Simulation summary

- HgZnAsI (space group Pna2₁): r²SCAN+rVV10 shear modulus 11 GPa, Young's modulus 29 GPa
- Ni₂Al₃Si (space group R3m), spin-orbit: if heavy: DFT-r2SCAN logarithmic mean energy of the phonons that couple 24.4 meV, London penetration depth without defects in r2SCAN, with any correction for spin-orbit coupling 32 nm, coherence length without defects in r2SCAN, with any correction for spin-orbit coupling 4236 nm, product of λ and the phonons' mean square energy in r2SCAN, with any correction for spin-orbit coupling 319 meV²
- Li₄MgPtS₄ (space group C2/m): HSEsol (remark: without LO-TO splitting) top optical phonon 484 cm⁻¹
- GeTe (space group Pnma), (011) surface: r²SCAN+rVV10 surface energy 0.33 J/m²
- NiTi₂O₅ (space group C2/c): HSE06, on the structure from r²SCAN electronic permittivity 5.30
- TiAl₃B₈ (space group P6/mmm): r²SCAN, with independent particles film's extinction coefficient k at 193 nm 2.17, film's refractive index n at 193 nm 2.93, thickness for an optical density of 3 at 193 nm 46 nm
- diamond cubic Si (space group Fd-3m): DFT-r2SCAN shear modulus 69 GPa, Young's modulus 166 GPa [experiment: shear modulus 64.5 GPa, Young's modulus 163 GPa]
- RhPtSi (space group F-43m): DFT-r2SCAN shear modulus 86 GPa, Young's modulus 229 GPa
- Nd₂PdPtO₅ (space group Pna2₁): DFT-r2SCAN energy of formation -2.21 eV per atom
- ordered Mg₀.₅Cd₂.₅As₂ (space group I4₁/a), temperature: 300: Boltzmann equation in r²SCAN+rVV10 mean lattice thermal conductivity at 300 K by the Boltzmann equation in r2SCAN 0.49 W/(m K), lattice thermal conductivity in its worst direction at 300 K by the Boltzmann equation in r2SCAN 0.45 W/(m K), ratio of the best direction's lattice thermal conductivity to the worst's at 300 K by the Boltzmann equation in r2SCAN 1.15, mean width of the phonons, as a share of their frequency, in r2SCAN with dispersion forces at 300 K 5.3 %, share of the lattice thermal conductivity that is tunnelling between modes in r2SCAN with dispersion forces at 300 K 51 %
- TiTa6MnFe8Sb8 (space group F-43m), double counting: fixed, bands: r2scan, kelvin: 600: r²SCAN+DMFT at 600 K with a fixed double counting resistivity's change with a tenth of the assumed scattering rate 71 %
- InSb: DFT-HSE06 (remark: without spin-orbit coupling) computed band gap 0.29 eV [experiment: band gap 0.18 eV (cubic, 300 K)]
- Mn₂PtO₆ (space group Pbcn): r²SCAN+U lead of parallel spins over the best other order -9 meV per magnetic atom
- NaLiMgSiS₄ (space group Pc): r²SCAN+rVV10 bulk modulus 39 GPa
- BN (space group F-43m): DFT-r2SCAN energy of formation -1.32 eV per atom [experiment: formation enthalpy -266.8 kJ/mol (cubic (c-BN), 298 K, fluorine combustion calorimetry)]
- LiLuMg₁₈Se₁₆S₄ (space group P3m1): r²SCAN+rVV10 density 4.16 g/cm³, energy above competing phases 26 meV/atom, cohesive energy 3.89 eV/atom